Calculations on an O vacancy with added H near the interface of amorphous HfO2 on amorphous InGaZnO4 (0.0 Å into the amorphous HfO2 from interface 1) with HSE06 (remark: one site in one model; shallow levels aren't counted; the passivant doesn't stay bonded at the defect; includes a wider rearrangement of the stack; its depth differs with its charge) yield an equilibrium charge state over the entire bandgap of amorphous InGaZnO<sub>4</sub> of 3 e. With r2SCAN, we obtain for Si at the bcc Mo Σ3(110) twist grain boundary (0.84 nm² per solute atom) (remark: only its sign was checked against measurements) a ΔW<sub>sep</sub> per solute atom (Rice-Wang), solute at the most stable site of either fracture surface, negative for embrittlement of -1.01 eV and a change in work of separation per unit area (solute at its most stable site on either fracture surface) of -0.19 J m-2. With rev-vdW-DF2, we obtain for atomic C on CO-precovered Rh(111) (4.0 CO/nm²) (slab cell with a surface area of 1.01 nm²) (remark: this method missed its lab check on clean surfaces) a formation energy w.r.t. CH<sub>4</sub>(g) + H<sub>2</sub>(g) of 1.57 eV and an adsorption energy relative to that on the clean surface (positive = destabilized) of 0.18 eV. Calculations on an α-PbO<sub>2</sub>-type (TiO<sub>2</sub>)_12 cell with 2 × Sc_Ti and 1 × V_O (minimum-energy configuration among those examined, at zero applied stress) with PBEsol (remark: the same calculation in r2SCAN+rVV10 missed its lab check; the rutile cell can't hold a distortion that may lower it; these methods wrongly put other TiO2 phases below rutile; the α-PbO2-type cell's phonons weren't tested) yield an energy relative to rutile of -24.2 meV per formula unit. With r2SCAN+rVV10, we obtain for one He atom in amorphous Si3N4 (at one cell's bottleneck, in a ring of 4 Si and 4 N atoms, centred 1.75 Å from the nearest atom of the undisturbed glass, closest contact He to N 1.98 Å) (remark: a learned potential made the glass) a hop distance over the barrier of 6.5 angstrom, a maximum host-atom displacement between the endpoints of the migration step of 0.2 angstrom, an E<sub>m</sub> of that single hop from its higher-energy site (coarser settings) of 1.29 eV and a hopping barrier for that one jump from its deeper minimum, using coarser settings of 1.61 eV. Calculations on N on O's site next to interstitial H in Si2N2O [Cmc21] (charge 0, Cs symmetry, local vibrational mode: the highest of 2, mainly a stretch of N-H) with RPBE at r2SCAN's lattice yield an ω<sub>harm</sub> of 3485 cm^-1. With PBEsol, we obtain for a nitrogen interstitial (N<sub>i</sub>) in anatase titania [I4<sub>1</sub>/amd] (most stable configuration on the diffusion path) (remark: not checked against measurements) a defect relaxation volume in charge state +3 at E<sub>F</sub> = E<sub>VBM</sub> of 13.9 Å³ and a V<sub>rel</sub> (q = +3, E<sub>F</sub> = CBM) of 10.3 Å³. With transition-state theory on PBEsol with r2SCAN+rVV10's prefactor, we obtain for a single Cu adatom on Ta(110) with Au in a quarter of its top layer (remark: not checked against measurements; the added element's arrangement is assumed; the prefactor is assumed, and may be tenfold off) a Γ<sub>ex</sub> per path for adatom exchange with a surface atom at 25 °C of 1.7e-05 s⁻¹, a Γ<sub>ex</sub> per path for adatom exchange with a surface atom at 100 °C of 0.047 s⁻¹, a Γ<sub>ex</sub> per path for adatom exchange with a surface atom at 250 °C of 400 s⁻¹ and a Γ<sub>ex</sub> per path for adatom exchange with a surface atom at 400 °C of 61000 s⁻¹. With PBE0-D3(BJ)//ωB97X-D3(BJ), we obtain for the gas-phase dissociative ionization e⁻ + RuOCl2 → RuOCl + Cl⁺ + 2 e⁻ (remark: not checked against measurements; a ground state's spin is unsure) a 0 K thermochemical limit for the reaction of 16.43 eV. With r2SCAN ΔSCF, we obtain for an In atom (neighbours O at 2.06, 2.11, 2.15, 2.22 and 2.25 Å; nearest metal Zn at 3.21 Å) in amorphous In-Ga-Zn-O (In:Ga:Zn = 3:1:2) (defect-free, melt-quenched sample 5) (remark: not checked against measurements; a learned potential made the glass) a ΔBE(In 3d) relative to the In mean in the defect-free film of 0.18 eV. With r2SCAN+rVV10, we obtain for a surface Ru atom (bonded to 9 Ru, and to Si of the adsorbate; level with the adsorbate-free surface's top heavy atom) beside reacted SiMe2Cl2 (split into C2H6ClSi (on Ru) and Cl (on Ru)) on adsorbate-free Ru(0001) (surface coverage 0.99 nm⁻²) (remark: other products may be lower) a shortest Ru-Ru bond distance of 2.59 angstrom, a Ru-Ru bond length (max) of 2.73 angstrom and a surface–adsorbate Ru–Si bond length of 2.34 angstrom. With transition-state theory on optB88-vdW//r2SCAN+rVV10, we obtain for tetrakis(dimethylamido)hafnium adsorbed on a full inhibitor layer of butylphosphonic acid (bound by BuPO3H2 + OH* → PC4H10O3* + H2O; 4.5 per nm²) on hydroxylated m-ZrO<sub>2</sub>(-111) surface (4.5 bridging OH/nm²) (1.33 nm² supercell, gas pressure 10 Pa) (remark: not checked against measurements; the reference layer relaxed to a lower form; with estimated vibrations) a log10(θ) at adsorption-desorption equilibrium for the intact molecule, 250 °C, reactions ignored of -6.5.